Task: estimate the SOGGA result for KLi2CuO2 (I4/mmm) (remark: doubtful).
Answer: direction-averaged hole mass mh (harmonic mean) 2.206 m₀